compound	space group	case	functional	remark	result	lab value
Cu$_{2}$Sr$_{2}$SSeF$_{2}$	P4mm	-	HSE06	-	mean atomic volume 17.8 Å³ per atom	-
CaSiN$_{2}$	I$\bar{4}$2d	-	HSE06	-	calculated E$_{g}$ 5.40 eV	CaSiN2 (orthorhombic, Pbca): optical gap = 4.16 eV (approximate value, diffuse reflection spectrum)
Sn$_{3}$Ag$_{2}$Se$_{8}$	C2/m	-	HSE06	-	calculated E$_{g}$ 0.00 eV	-
CrNaRb$_{2}$F$_{6}$	Fm$\bar{3}$m	(110) surface plane, 8.9 Å thin film	HISS	-	ionization potential 8.07 eV	-
Nb10CuRh	C2/m	-	r2SCAN+SOC	-	mean atomic volume 17.1 Å³ per atom	-
Zn$_{2}$Ti$_{3}$O	P4$_{1}$32	(001) surface plane, 5.1 Å thin film	PBEsol	-	specific surface energy 2.23 J m⁻²	-
ordered Hf$_{0.25}$Zr$_{0.25}$Ti$_{0.5}$N	P4mm	(110) surface plane, 4.4 Å thin film	HSE06	-	near-Fermi-level density of states (DOS, window half-width ≈ 0.2 eV) 0.366 states/eV per atom	-
Cu$_{3}$Zr	P6$_{3}$/mmc	(0001) surface plane, 8.4 Å thin film	r2SCAN+SOC	-	specific surface energy 1.86 J m⁻²	-
lakargiite (ZrCaO$_{3}$)	-	Ca-site Ta (Ta$_\text{Ca}$), 1/8 substitution	HSE06	-	substitution energy E$_{sub}$ 5.81 eV	-
SnCo$_{2}$Zr$_{2}$	Cmmm	-	PBEsol	without LO-TO splitting	highest Γ-point phonon frequency 232 1/cm	-
CdPbS$_{2}$	Cm	-	r²SCAN	-	calculated largest energy gap near the Fermi level 1.307 eV; calculated energy gap between occupied and unoccupied states 1.307 eV	-
ZnTa2N4	I41/amd	-	r²SCAN	-	unit cell dimension a 6.172 Å; unit-cell parameter c 8.727 Å	-